{"formula": "Cmcm ZrSi2(010) on R-3m KPrO2(10-14)", "xc": "r²SCAN+rVV10 with HSE06 band edges", "remark": "this method failed a lab check: a barrier's change between two metals on one substrate; 4f levels left out", "Schottky barrier Φn [eV]": 1.10, "Schottky barrier Φp [eV]": 3.92}
{"formula": "rock-salt PaN(110)/rhombohedral GeTe(112̄0) Schottky contact", "xc": "r²SCAN+rVV10 with HSE06 band edges", "remark": "this method failed a lab check: a barrier's change between two metals on one substrate", "Schottky barrier Φn [eV]": 0.85}
{"formula": "Ru(0001)–SrF₂(110) (fluorite type) interface", "xc": "r²SCAN+rVV10 with HSE06 band edges", "Schottky barrier Φn [eV]": 3.98}
{"formula": "ZrW₂ on a SiGe(001) substrate", "xc": "r²SCAN with HSE06 band edges", "remark": "this method failed its lab check", "Schottky barrier Φn [eV]": 0.51, "Schottky barrier Φp [eV]": 0.53}
{"formula": "Lu₃Si₅ on a Si(001) substrate, with interfacial Au", "xc": "r²SCAN with HSE06 band edges", "remark": "this method failed its lab check", "Schottky barrier Φn [eV]": 0.02, "Schottky barrier Φp [eV]": 1.10}
{"formula": "monoclinic Pt₅Se₄(001)/scheelite-type ZrGeO₄(001) Schottky contact", "xc": "r²SCAN+rVV10 with HSE06 band edges", "remark": "this method failed a lab check: a barrier's change between two metals on one substrate", "Schottky barrier Φn [eV]": 2.25, "Schottky barrier Φp [eV]": 3.57}
{"formula": "hexagonal MnSb(101̄0)/cubic RbF(100) Schottky contact", "xc": "r²SCAN+rVV10 with HSE06 band edges", "remark": "this method failed a lab check: a barrier's change between two metals on one substrate", "Schottky barrier Φn [eV]": 4.19, "Schottky barrier Φp [eV]": 3.55}
{"formula": "P-31c Ti3O(0001) on P-3m1 La2O3(0001)", "xc": "r²SCAN+rVV10 with HSE06 band edges", "remark": "this method failed a lab check: a barrier's change between two metals on one substrate", "Schottky barrier Φn [eV]": 0.92, "Schottky barrier Φp [eV]": 4.35}
{"formula": "delafossite PtCoO₂(0001)/pyrochlore Lu₂Sn₂O₇(110) Schottky contact", "xc": "r²SCAN+rVV10 with HSE06 band edges", "remark": "this method failed a lab check: a barrier's change between two metals on one substrate", "Schottky barrier Φn [eV]": 1.51, "Schottky barrier Φp [eV]": 2.94}
{"formula": "tetragonal TiAlN₂(110) [rock salt (100)]/orthorhombic Sr₂Si(001) Schottky contact", "xc": "r²SCAN+rVV10 with HSE06 band edges", "remark": "this method failed a lab check: a barrier's change between two metals on one substrate", "Schottky barrier Φn [eV]": 0.14, "Schottky barrier Φp [eV]": 0.65}
{"formula": "Ir(111)–HfO₂(001) (baddeleyite structure) interface", "xc": "r²SCAN+rVV10 with HSE06 band edges", "Schottky barrier Φn [eV]": 2.30}
{"formula": "Ca on a BP(110) substrate", "xc": "r²SCAN with HSE06 band edges", "remark": "this method failed a lab check: a barrier's change between two contacts on one III–V crystal; this method failed a lab check: a barrier's change between two nitrides or other such compounds on Si or Ge", "Schottky barrier Φn [eV]": 1.29, "Schottky barrier Φp [eV]": 0.65}